[B3LYP-D4/C-PCM with 12 explicit outer waters] aqueous [MnO3(OH)]⁻, tetrahedral, doublet (remark: a relaxation didn't converge): average Mn=O bond length = 1.609 Å, mean Mn–O(hydroxo) distance = 1.756 Å, ⟨nHB⟩ donated to outer-shell waters = 1, average number of hydrogen bonds accepted from outer-sphere water molecules = 5